First-principles data

formula	case	theory	remark	initial-state contribution to the O 1s binding energy shift from the average over O atoms in the defect-free film [eV]	initial-state contribution to the O 1s binding energy shift, referenced to the same atom with no defect present [eV]
InGaZnO4 quenched into the amorphous state at 3 K ps⁻¹	O atom (bonded to 2 In, 1 Ga and 1 Zn; to 1 In, 1 Ga and 1 Zn without the defect; 3.56 Å from the defect) at interstitial H (charge +1; as a hydroxyl; nearest metals Zn at 2.5 Å, Zn at 2.6 Å, In at 2.7 Å, Zn at 2.9 Å and Zn at 3.0 Å)	DFT (r2SCAN)	not checked against measurements; a learned potential made the glass; without the cell's charged background, about 0.2 eV higher per unit of positive charge; with the core hole its sign may differ	0.14	0.09